compound & symmetry & functional & mean atomic volume [Å^3/atom] \\
\hline
WTl$_{2}$O$_{4}$ & #2 & r2SCAN+rVV10 & 18.6 \\